When a near-interface Si dangling bond backed by three O, SiO₂ on Si₀.₇₅Ge₀.₂₅(001) strained to Si (3.6 Å into the amorphous SiO2 from interface 2, total charge 0, reaction: Si• + H2S → Si-SH + H) is calculated with HSE06 hybrid DFT (remark: one path at one site in one model; not checked against measurements), the initial-state energy relative to the isolated neutral dangling bond and gas-phase H₂S is 0.07 eV, the saddle-point energy relative to the neutral dangling bond and H₂S at infinite separation is 0.26 eV and the final-state energy, EFS, with the bare neutral dangling bond and H₂S in the gas phase as the energy zero is 0.16 eV.
We ran HSE06 hybrid DFT on a Si dangling bond (backed by one Ge, one O and one Si) near the interface of HfO2/SiO2 on Si0.5Ge0.5(001) strained to Si (0.7 Å into the Si0.5Ge0.5 from interface 1, the upper (001) face of Si0.5Ge0.5 against SiO2, total charge 0, reaction: among the atoms of Si• + H2S, a step that breaks Ge-Si, Hf-S and S-H and forms Si-H and Si-S) (remark: one path at one site in one model; not checked against measurements) and found that its initial-state energy relative to the isolated neutral dangling bond and gas-phase H₂S is -0.74 eV and its final-state energy, EFS, with the bare neutral dangling bond and H₂S in the gas phase as the energy zero is -0.62 eV.
When a C dangling bond (backed by three Si) near the interface of SiO2 on the polar faces of 4H-SiC (0.8 Å into the 4H-SiC from interface 2, the C face, (000-1), of 4H-SiC against SiO2, total charge 0, reaction: C• + H2S → C-SH + H) is calculated with r2SCAN meta-GGA (remark: one path at one site in one model; the bonds that change differ from those named; not checked against measurements), the initial-state energy relative to the isolated neutral dangling bond and gas-phase H₂S is 0.28 eV and the saddle-point energy relative to the neutral dangling bond and H₂S at infinite separation is 2.59 eV.